## CoFe₂Ni₃ (P-3m1)
MACE-MPA-0 (machine-learned potential) results
formation energy per atom: 0.0 eV per atom

## double perovskite La₂O₆TiZn
DFT (PBEsol) results
formation energy per atom: -3.1 eV per atom

## MnSnSe4 (C2/m)
r2SCAN+rVV10 results
formation energy per atom: -0.5 eV per atom

## CdSnSeTe (R3m)
vdW-DF-C09 results
remark: doubtful: it includes the strain energy of another functional's geometry
formation energy per atom: -0.2 eV per atom

## TiRhAs (F-43m)
SCAN+rVV10 results
remark: doubtful: it includes the strain energy of another functional's geometry
formation energy per atom: -1.1 eV per atom

## IrMo₈Nb₄Rh₃ (Cm)
DFT (r2SCAN) results
formation energy per atom: -0.1 eV per atom

## AgF₆Rb₂Sc (R-3)
hybrid DFT (HSE06) results
formation energy per atom: -3.1 eV per atom

## Pb3Sn3SeTe5 (P2/m)
DFT (PBEsol) results
formation energy per atom: -0.3 eV per atom

## MnFe3Co (Cmmm)
PET-OMat-S (machine-learned potential) results
formation energy per atom: 0.0 eV per atom

## YZrBi (P4/nmm)
DFT (r2SCAN) results
formation energy per atom: -0.7 eV per atom

## Ba6GaBi2 (P-62m)
DFT-LDA results
remark: doubtful: it includes the strain energy of another functional's geometry
formation energy per atom: -0.7 eV per atom

## VWIrRh5 (Amm2)
rev-vdW-DF2 results
remark: doubtful: it includes the strain energy of another functional's geometry
formation energy per atom: -0.4 eV per atom